Calculated properties

* bixbyite Y₂O₃, yttrium monovacancy (VY), charge +2, spin 3/2, on the Y site with 6 O at a mean 2.28 Å, about C2 symmetry, nucleus: Y with 6 O at 2.23 to 2.32 Å, 2.28 Å from the atom with the most spin, mean of 2 alike: DD-PBE0 on HSE06 geometries (remark: the state is in doubt; the ground state is unsure) net spin on the atom (in its Voronoi cell) -0.002 electrons
* hydroxylated m-HfO₂(1̄11) (2.3 terminal OH and 2.3 μ-OH per nm²), band of the bend of OH bonded to Hf (one mode per cell) at the reacting site after the step (O)2HfCl2* + H2O → (O)2HfCl(OH)* + HCl (earlier: HfCl4 binds at O-H and loses Cl as HCl, then the grafted group loses Cl as HCl to another O-H), cell covering 1.3 square nanometres: r²SCAN+rVV10 (remark: such values missed their lab check in r2SCAN+rVV10; the product may have lower forms) harmonic wavenumber 691 cm-1, harmonic wavenumber with D in place of H 502 cm-1
* the gas-phase ligand exchange Ir(C2H4)2Cp + AlCl3 → Ir(C2H4)2Cl + AlCpCl2: PBE0-D3(BJ)//ωB97X-D3(BJ) (remark: not checked against measurements; a lower saddle may exist) transition-state enthalpy at 298 K (relative to the separated reactants, singlet path, step 1 of 2) 7.7 kJ/mol
* monoclinic InGaZnO₄ [P2/m], tin–lithium complex (SnGa–LiZn), ordered cations, ground-state configuration in each charge state: DD-r²SCAN (remark: not checked against measurements) relaxation volume (charge +1, Fermi level at the valence band top) 8.5 Å³, relaxation volume (charge +1, Fermi level at the conduction band bottom) 12.2 Å³
* Co_4/ZrN(100) (clean surface), non-reacted adsorption configuration: r²SCAN+rVV10 (remark: this method missed its lab check) energy of the heaped or upright form less the flat-lying form -0.26 eV
* the aqueous cleavage of the Si-O bond of SiF3-OSiH3 (a cluster model of SiO2) by water, 3 further explicit waters, in pure water, an alternative to the lowest path found, associative path: ωB97M-V/C-PCM//B3LYP-D4 (remark: this method missed its lab check) Gibbs energy barrier at 25 °C (largest rise from the reactants or any minimum reached first) 35.0 kJ/mol
* gas-phase dissociative electron attachment e⁻ + triaz → (CH3)2CHNNN⁻ + iPr, parent molecule: the neutral radical of the 1,3-diisopropyltriazenido ligand: B2GP-PLYP-D3(BJ)//ωB97X-D3(BJ) (remark: not checked against measurements) thermochemical threshold energy at 0 K 0.42 eV
* As in place of one Si atom in the top plane of the Ni/Si-terminated NiSi(010) surface, axes b < a < c: BEEF-vdW on rescaled rev-vdW-DF2 geometries (remark: the same calculation in rev-vdW-DF2 missed its lab check on pure metals) substitution energy (As taken from gaseous AsH3 minus 3/2 H2, Si returned to solid Si) -1.21 eV, segregation energy (from the like site 5.0 Å deep, negative if this site is favored) -1.23 eV
* 4H-SiC, phosphorus–oxygen complex (PC–OC), ground-state structure at each charge state q: DD-r²SCAN (remark: the pair may not be bound; not checked against measurements) relaxation volume (charge +3, Fermi level at the valence band top) 11.3 Å³, relaxation volume (charge +3, Fermi level at the conduction band bottom) 12.7 Å³, slope of the formation energy with tensile biaxial strain in the (001) plane (charge +3, Fermi level at the valence band top) -449 meV/%, slope of the formation energy with tensile strain under uniaxial stress along [100] (charge +3, Fermi level at the valence band top, minimum over orientations) -198 meV/%, slope of the formation energy with tensile strain under uniaxial stress along [100] (charge +3, Fermi level at the valence band top, maximum over orientations) -143 meV/%
* the aqueous cleavage of the Ge-Si bond of Ge(SiH3)3-SiH3 (a cluster model of SiGe) by F⁻, 3 further explicit waters, etchant at 1 mol/L, direct path with no adduct: LC-ωPBE-D3(BJ)/SMD//B3LYP-D4 (remark: this method missed its lab check; the change with temperature is unreliable; ωB97M-V's barriers for Ge and SiGe are far above those from measured etch rates) log10 of the Eyring rate per bond in s⁻¹ (80 °C, 1 mol/L of etchant) -18.1
* gas-phase reaction B(OiPr)3 → B(OiPr)2 + OiPr: a collision-limit estimate on PBE0-D3(BJ) (remark: not checked against measurements) log10 of an upper bound on the high-pressure rate constant in s⁻¹ (200 °C) -38.7, log10 of an upper bound on the high-pressure rate constant in s⁻¹ (300 °C) -28.2, log10 of an upper bound on the high-pressure rate constant in s⁻¹ (400 °C) -20.8
* bare Cu(111), methoxo(methyl)bis(methylcyclopentadienyl)hafnium adsorbed on a full inhibitor layer of 3-hexyne (bound by hexyne → C6H9* + ½ H2; 2.7 per nm²), 1.48 nm² cell: transition-state theory on rev-vdW-DF2//r²SCAN+rVV10 (remark: not checked against measurements; with estimated vibrations) log10 of the rate constant of molecular desorption in s⁻¹ (150 °C) 12.7
* α-AlF₃(011̄2) plus one AlF₃ unit, reaction AlCl2* + F* + SiCl4(g) → AlCl3* + SiFCl3(g) at the added Al atom (originally bonded to 5 F), simulation cell with a 1.92 nm² cross-section parallel to the surface: RPBE//r²SCAN+rVV10 (remark: not checked against measurements; a state may be metastable) reaction energy of the ligand's uptake 0.08 eV
* hexagonal ZrI₃ [P6₃/mcm]: rev-vdW-DF2 (remark: has imaginary modes) highest phonon frequency, without LO-TO splitting 197 cm-1, zero-point energy 0.018 eV/atom, vibrational entropy at 298 K per mole of formula units 195.6 J/(mol K)
* Si0.5Ge0.5(100)-(2×1), with one H on each dimer atom, then modified (added HF: 0.8 per nm²), recoil ejection of F from the surface, kick along the outward normal to the F atom, which has 1 F-Si bond to the surface and lies 0.76 Å below the highest atom, 1.22 nm² cell at 0 K: r²SCAN+rVV10 on r²SCAN geometries (remark: not checked against measurements) frozen-atom removal energy (to take neutral F far away with every atom frozen) 6.02 eV
* GaN, germanium incorporated on the gallium sublattice (GeGa), charge state +1: DFT-r2SCAN on-site force constant of Ge (softest direction) 26.7 eV/Å², on-site force constant of Ge (intermediate direction) 27.9 eV/Å², on-site force constant of Ge (stiffest direction) 27.9 eV/Å²
* surface reaction CH₂CHCH₂* + O* ⟶ CH₂CHCH* + OH* on the Co(0001) slab: harmonic transition-state theory on optB88-vdW//rev-vdW-DF2 (remark: the same calculation in rev-vdW-DF2 missed its lab check on barriers) log10 of the forward rate constant in s⁻¹ (200 °C, per site at unit coverages) 1.5, log10 of the forward rate constant in s⁻¹ (300 °C, per site at unit coverages) 3.5, log10 of the forward rate constant in s⁻¹ (400 °C, per site at unit coverages) 4.9, log10 of the backward rate constant in s⁻¹ (300 °C, per site at unit coverages) 6.1
* bare NiAl (110) substrate, C atom (bonded to H and 2 C; one of 3 alike) of intact adsorbed pyridine, θ = 1.08 nm⁻²: PBEsol ΔSCF on r²SCAN+rVV10 geometries (remark: not checked against measurements; a charge-transfer final state, so the main line may lie higher) core-level C 1s binding-energy shift (relative to C bonded to H and 2 C in gaseous pyridine, 1.39 and 1.39 Å from its heavy neighbours, after adding the adsorbate-free surface's work function) -0.90 eV
* reaction C2* → 2 C* on Al/Sc-terminated Al3Sc(111) precovered with 13.8 Al per nm², 1.16 nm² of surface per periodic cell: rev-vdW-DF2 C-C distance in the transition state (breaking bond) 2.10 Å, magnitude of the transition state's imaginary frequency (rigid slab) 244 cm-1, net Bader charge on the adsorbate in the transition state -4.65 e, zero-point correction to the forward barrier -0.04 eV
* (Al + Ta)-doped rutile TiO₂ (8-f.u. cell, Ti sites substituted with 1 Al and 1 Ta), lowest-energy configuration found, (101) film coherently strained to RuO₂, space group P1: r²SCAN+rVV10 (remark: not checked against measurements; for one orientation of the dopants) strain energy relative to the stress-free cell 14.2 meV per formula unit, mean in-plane stress (positive if tensile) -4.9 GPa, strain imposed on the film's plane through the basal lattice constant (positive if tensile) -2.50 %, strain imposed on the film's plane through lattice constant c (positive if tensile) 5.04 %
* gaseous [InEtCl2]2: PBE0-D3(BJ) dipole moment 0.05 D, HOMO energy -8.00 eV, calculated HOMO-LUMO gap 6.44 eV, zero-point energy 354.6 kJ/mol, standard entropy at 298 K 581 J/(mol K), harmonic wavenumber of the strongest infrared band 231 cm-1
* Mo on W's site beside a vacancy of S in free-standing monolayer 2H-WS2: r²SCAN+rVV10 (remark: not checked against measurements) binding energy (positive if they attract) (between neutral defects) 0.00 eV
* SiGe (F-43m) with Bi on 6.25% of the Ge sites (1.5×10²¹ cm⁻³), ordered alloy, periodic array of neutral dopants, at the undoped r2SCAN lattice: DFT-r2SCAN (remark: not checked against measurements; rough, as the carriers share unlike valleys) mean linear lattice strain if the cell were freed 0.656 %, linear lattice strain per dopant density 4.48 Å³, calculated change in the band gap from the dopants' lattice strain alone 0.030 eV
* gaseous PdS⁻, anion of: palladium monosulfide: ωB97M-V//ωB97X-D3(BJ) ground-state spin multiplicity 2